Simulation summary

| Formula | Symmetry | Theory | Formation energy referenced to the R3m phases of Sn4S5Se3 and Sn4S5Te3 [meV atom⁻¹] |
|---|---|---|---|
| Sn4S5TeSe2 | Cm | r2SCAN meta-GGA | 3.672 |